| compound | symmetry | theory | assured HSE06 electron DOS effective mass [m_e] |
|---|---|---|---|
| BeLiSb | #216 | a calculation of masses (PBEsol's bands fitted to HSE06's, with spin-orbit coupling) | 1.74 |